DFT results

crystal, symmetry, case, functional, remark, result
platinum ditelluride (PtTe2), "P-3m1, trigonal", uniaxial strain ε = +1% along [11-20], DFT-HSE06, -, lowest ω_opt(Γ) (< 0 if imaginary) 112.5 cm^-1
BaPd2Sn2, "P-1, triclinic", -, DFT-HSE06, doubtful, theoretical Eg 0.0 eV
TaCu2In, Fm-3m, +2% biaxial strain in the (110) plane, DFT-PBEsol, -, volume per atom 15 A^3/atom
ordered Ga0.25Al0.75Sb0.25As0.75, "R3m, rhombohedral", uniaxial strain ε = -1.2% along [1-100], DFT-r2SCAN, -, average strain perpendicular to the loading direction 0.286 %
BeCd4SeTe4, "Imm2, orthorhombic", -, DFT-r2SCAN, -, electron effective mass 0.12 m0
NaSrHgBi, "F-43m, cubic", -, DFT-r2SCAN, without LO-TO splitting, maximum zone-center phonon frequency (no LO-TO splitting) 131 cm^-1
ordered In0.6Ga0.2Al0.2N, "R3m, rhombohedral", "(10-10) plane strained biaxially by +3%, remaining dimensions unchanged", DFT-r2SCAN, -, mean nearest-neighbour (NN) spacing 2.039 Å; min. Ga–1NN distance 1.963 Å; distance from Ga to its farthest first-shell neighbor 2.087 Å
CaLaPS, "R3m, rhombohedral", -, DFT-PBEsol, -, highest Gamma-point phonon wavenumber of the calculated cell 271.3 cm^-1